| formula | space group | case | method | remark | result |
|---|---|---|---|---|---|
| gas-phase reaction TaCl4(hfac) → TaCl4 + hfac | - | hfac: hexafluoroacetylacetonato | ωB97M(2)//PBE0-D3(BJ) | not checked against measurements | bond dissociation enthalpy at 298 K 410.7 kJ/mol |
| gas-phase reaction BCl2(StBu) → BCl2(SH) + Me2C=CH2 | - | - | transition-state theory on r2SCAN-D4//PBE0-D3(BJ) | not checked against measurements | log10 of the high-pressure rate constant in s⁻¹ (200 °C) -6.0; log10 of the high-pressure rate constant in s⁻¹ (300 °C) -2.4; log10 of the high-pressure rate constant in s⁻¹ (400 °C) 0.1 |
| Σ39 (111) twist grain boundary in fcc Ir | - | - | r²SCAN | - | shortest Ir-Ir distance 2.54 Å |
| gaseous InMe2(OtBu) | - | name: (tert-butoxo)dimethylindium | ωB97X-D3(BJ) | - | In-C distance (center to ligand) 2.130 Å; In-O distance 2.000 Å; C-In-C angle 134 degrees; smallest C-In-O angle 106 degrees; largest C-In-O angle 120 degrees |
| AlH–N(CH<sub>3</sub>)<sub>2</sub> bond cleavage in adsorbed AlH(N(CH<sub>3</sub>)<sub>2</sub>), leaving AlH* and N(CH<sub>3</sub>)<sub>2</sub>*, on the Al/Sc-terminated (111) surface of Al<sub>3</sub>Sc | - | - | harmonic transition-state theory on optB88-vdW//rev-vdW-DF2 | the same calculation in rev-vdW-DF2 missed its lab check on barriers | log10 of the forward rate constant in s⁻¹ (200 °C) -0.4; log10 of the forward rate constant in s⁻¹ (300 °C) 1.9; log10 of the forward rate constant in s⁻¹ (400 °C) 3.5; log10 of the backward rate constant in s⁻¹ (300 °C, per site at unit coverages) 4.8 |
| Al-doped polar orthorhombic Hf<sub>0.5</sub>Zr<sub>0.5</sub>O<sub>2</sub> (Pca2₁) with Al on 18.8% of cation sites and charge-compensating vacancies on 4.69% of O sites | - | no applied stress, one SQS realization with cell contents Hf<sub>13</sub>Zr<sub>13</sub>Al<sub>6</sub>O<sub>61</sub> | r2SCAN+rVV10 | - | effective coordination number of O 3.0; mean bond length of O 2.059 Å |
| B substituting for one Si atom at a depth of 2.8 Å in Si/Ti-terminated C54-TiSi<sub>2</sub>(131) | - | shortest axis a, longest axis c | BEEF-vdW on rescaled rev-vdW-DF2 geometries | the same calculation in rev-vdW-DF2 missed its lab check on pure metals | substitution energy (B taken from gaseous BH3 minus 3/2 H2, Si returned to solid Si) 0.55 eV; segregation energy (from the like site 4.6 Å deep, negative if this site is favored) -0.23 eV |
| Ge–Ge bond scission in the Ge model cluster Ge(GeH<sub>3</sub>)(OH)<sub>2</sub>–GeH<sub>3</sub> by F⁻(aq) | - | 3 extra explicit H2O, [etchant] = 1 M, direct route, no adduct | PBE0-D3(BJ)/SMD//B3LYP-D4 | this method missed its lab check; the change with temperature is unreliable; ωB97M-V's barriers for Ge and SiGe are far above those from measured etch rates | log10 of the Eyring rate per bond in s⁻¹ (80 °C, 1 mol/L of etchant) -5.8 |
| amorphous In-Ga-Zn oxide (In:Ga:Zn = 4:2:3) | - | In atom (bonded to 5 O at 2.09 to 2.56 Å), defect-free, quenched sample 2 | LAK on r2SCAN geometries | such values missed their lab check, which had only other elements; a learned potential made the glass; the sign means little, as η is near 1 | quadrupole coupling C_Q of ¹¹⁵In 151 MHz |
| surface step CCHCHC(CH)CHC* + O* → CCHCHC(C)CHC* + OH* on the (0001) face of ruthenium | - | - | harmonic transition-state theory on r2SCAN+rVV10//rev-vdW-DF2 | the same calculation in rev-vdW-DF2 missed its lab check on barriers | log10 of the forward rate constant in s⁻¹ (200 °C, per site at unit coverages) -3.2; log10 of the forward rate constant in s⁻¹ (300 °C, per site at unit coverages) -0.3; log10 of the forward rate constant in s⁻¹ (400 °C, per site at unit coverages) 1.8; log10 of the backward rate constant in s⁻¹ (300 °C, per site at unit coverages) 4.1 |
| gaseous tris(diethylamido)gallium (Ga(NEt2)3) | - | N atom (bonded to 2 C and Ga; one of 3 alike), free molecule | HSE06 ΔSCF on r2SCAN+rVV10 geometries | its lab check passed, but lacked some of these elements | core-level N 1s binding energy (from the vacuum level, calibrated to one measured line) 403.14 eV; core-level N 1s binding-energy shift (relative to N bonded to 3 H in gaseous NH3) -2.38 eV |
| RhAl | Pm-3m | free-standing 3.01 nm thick (111) film, 35 atomic layers, both faces Al-terminated, 300 K, current along [1-21] | RPBE on rescaled r2SCAN geometries | not checked against measurements | ballistic conductance per width (Fermi level shifted by -0.2 eV) 14.7 G₀/nm; ballistic conductance per width (Fermi level shifted by -0.1 eV) 16.0 G₀/nm; ballistic conductance per width (Fermi level shifted by +0.1 eV) 15.0 G₀/nm; ballistic conductance per width (Fermi level shifted by +0.2 eV) 16.7 G₀/nm |
| alpha-quartz silicon dioxide | - | C–Cu complex (C<sub>Si</sub>–Cu<sub>i</sub>), charge 0, spin 1/2, about C2 symmetry, nucleus: Cu with 2 O at 1.78 Å and 1 C at 1.91 Å, part of the defect and with the most spin | r2SCAN on HSE06 geometries | not checked against measurements | quadrupole coupling eQVzz/h of ⁶³Cu -34.6 MHz |
| bond scission of adsorbed MoOBr that gives MoBr* and O* on molybdenum (321) | - | - | RPBE//rev-vdW-DF2 | the barrier may be far too high, as the path may not begin at the reactant's lowest pose | activation barrier from the adsorbed reactant 0.57 eV |
| In4AsP3 | P-43m | interstitial Cl, an ordered alloy | HSE06 | a lower state may be missing; this method missed its lab check | highest stable charge 1 e; lowest stable charge -1 e |
| hydroxylated monoclinic ZrO2(-111), with 4.5 bridging OH per nm² | - | reaction SiMe2(NMe2)2 → SiMe2(NMe2)* + NMe2* (SiMe2(NMe2)2 = bis(dimethylamino)dimethylsilane), 1.33 nm² cell | HSE06-D3(BJ)//r2SCAN+rVV10 | not checked against measurements | reaction energy (from the separated reactants to the adsorbed products, with the surface annealed) -1.42 eV |
| ZnEt2 adsorbed on TiN(111), with a full layer of O in the places of the next N | - | intact molecule, surface coverage 0.68 nm^-2 | r2SCAN+rVV10 | an idealized termination | shortest nonbonded distance from adsorbate Zn to surface Ti 4.08 Å; largest change in Zn-C bond length on adsorption 0.010 Å |
| elemental silicon-I | - | C–F complex (C<sub>i</sub>–F<sub>i</sub>), charge 0, spin 1/2, about Cs symmetry, nucleus: Si with 4 Si at 2.32 to 2.36 Å, 3.29 Å from the atom with the most spin, mean of 2 alike | HSE06 | sensitive to the k-mesh; the isotropic part lacks core polarization | isotropic ²⁹Si hyperfine coupling a -30.1 MHz; axial ²⁹Si hyperfine coupling b (A∥ = a + 2b) -4.45 MHz |
| HF adsorbed on Si-terminated hexagonal MoSi2(10-11) | - | - | detailed balance with unit sticking on optB88-vdW//rev-vdW-DF2 | the same calculation in rev-vdW-DF2 missed its lab check on binding energies | log10 of the desorption rate constant in s⁻¹ (200 °C) 11.3; log10 of the desorption rate constant in s⁻¹ (300 °C) 11.7; log10 of the desorption rate constant in s⁻¹ (400 °C) 11.9 |
| cuprite dicopper oxide | - | Ta atom occupying a Cu lattice site (Ta<sub>Cu</sub>) | HSE06 | - | distance from the Ta atom to its nearest neighbour, O (charge +3) 1.89 Å; displacement of the Ta atom from the lattice site (charge +3) 1.01 Å; distance from the Ta atom to its nearest neighbour, O (charge +1) 1.96 Å; displacement of the Ta atom from the lattice site (charge +1) 0.04 Å; distance from the Ta atom to its nearest neighbour, O (charge 0) 1.82 Å; displacement of the Ta atom from the lattice site (charge 0) 0.65 Å |
| IrAl | Pm-3m | freestanding (110) thin film (t = 1.06 nm), thickness 5 ML, temperature 300 K, current direction [1-10] | RPBE on rescaled r2SCAN geometries | not checked against measurements | ballistic conductance per width (Fermi level shifted by -0.2 eV) 7.26 G₀/nm; ballistic conductance per width (Fermi level shifted by -0.1 eV) 7.19 G₀/nm; ballistic conductance per width (Fermi level shifted by +0.1 eV) 6.77 G₀/nm; ballistic conductance per width (Fermi level shifted by +0.2 eV) 6.12 G₀/nm |
| SbHF⁺ + H dissociation channel of the isolated, rearranged SbH<sub>2</sub>F⁺ ion | - | - | ωB97M-V//ωB97X-D3(BJ) | not checked against measurements | dissociation energy at 0 K 2.06 eV |
| In-substituted GaN in the layered hexagonal phase, kept flat, with In at 4.17% cation-site occupancy | - | no applied stress, one SQS realization with cell contents Ga<sub>46</sub>In<sub>2</sub>N<sub>48</sub> | PBEsol | not checked against measurements | lattice constant a 3.323 Å; lattice constant c 4.745 Å |
| SiMe3(OEt) adsorbed on amorphous Al2O3 with 7.2 OH per nm² | - | intact molecule, surface coverage 0.90 nm^-2 | ωB97M-V//r2SCAN+rVV10 | not checked against measurements; one small patch, and a learned potential made the glass; the surface is metastable, as it has a lower form | adsorption energy (negative if bound) -1.31 eV |
| B3-type Al<sub>0.75</sub>Sc<sub>0.25</sub>N with La at 4.17% cation-site occupancy | - | no applied stress, one SQS realization with cell contents Al<sub>34</sub>Sc<sub>12</sub>La<sub>2</sub>N<sub>48</sub> | PBEsol | the same calculation in HSE06 missed its lab check | calculated band gap (counting any defect levels) 2.4 eV |
| non-crystalline In–Ga–Zn oxide with [In]:[Ga]:[Zn] = 1:3:6 | - | O atom (neighbours Ga at 1.84 Å (which has 3 O), Ga at 1.87 Å (4 O), Zn at 1.97 Å (5 O); 2.88 Å from the defect) at an O vacancy holding two H (charge 0; as two H on metals; the missing O was bonded to 1 In, 1 Ga and 1 Zn; nearest metals Ga at 2.2 Å, Zn at 2.2 Å, In at 2.3 Å, Zn at 3.3 Å and Zn at 3.5 Å) | LAK ΔSCF on r2SCAN geometries | not checked against measurements; a learned potential made the glass | core-level O 1s binding-energy shift (relative to its element's mean in the defect-free film) 0.29 eV |
| OH on clean NiAl(110) | - | intact molecule, surface coverage 1.08 nm^-2 | RPBE | the same calculation in r2SCAN+rVV10 missed its lab check | adsorption energy (negative if bound) -3.25 eV |
| Ge-doped 4H-SiC (P6₃mc, 1.3×10²¹ cm⁻³, 2.78% of C sites substituted) | - | periodically repeated neutral dopants, k site coordinated by 4 Si, r2SCAN lattice constants of the pristine host, site symmetry 3m, no SOC | TASK on r2SCAN geometries | not checked against measurements; another form is close in energy, and other methods may prefer it; the valence band edge is ill-defined | shift on doping of the lowest level into which the valence band edge splits -0.243 eV; spectral weight of the lowest level into which the valence band edge splits 64 %; shift on doping of the second-lowest level into which the valence band edge splits 0.730 eV; spectral weight of the second-lowest level into which the valence band edge splits 32 % |
| elementary step SiCl<sub>2</sub>I* + * → SiClI* + Cl* on CoSi<sub>2</sub>(111) with Si termination | - | - | rev-vdW-DF2 | this method missed its lab check | activation barrier from the adsorbed reactant 0.31 eV |
| the gas-phase reaction Ru(EtCp)(dmpd) → Ru(cyclo[C(CH2)CHCHCHCH])(dmpd) + CH3 | - | dmpd: 2,4-dimethylpentadienyl | PBE0-D3(BJ) | not checked against measurements | reaction enthalpy at 298 K 328.1 kJ/mol; reaction entropy at 298 K and 1 bar 175 J/(mol K) |
| wurtzite AlN doped with 8.33% Lu on the cation sites | - | film orientation (0001), biaxial strain -3%, one Al<sub>44</sub>Lu<sub>4</sub>N<sub>48</sub> SQS, switching path: uniform, via layered hexagonal | HSE06 on r2SCAN+rVV10 geometries | - | calculated band gap (at the transition state) 4.2 eV |
| N_S defect in a free-standing 1T-HfS<sub>2</sub> monolayer | - | - | rev-vdW-DF2 | depends on the cell's size; such values missed their lab check | transition level above valence band (+1/0) -0.98 eV; transition level below conduction band (+1/0) 2.20 eV; transition level relative to the vacuum level (+1/0) -7.50 eV |